First-principles data

Within HSE06 hybrid DFT, CoW (Pm3̄m) (remark: not the ground state) is found to have a volume of 13.6 Å³/atom.